{"compound": "ThFe2B2", "space_group": "Fddd", "system": "(101) surface, no spin", "method": "DFT (r2SCAN)", "work function Φ [eV]": 3.78}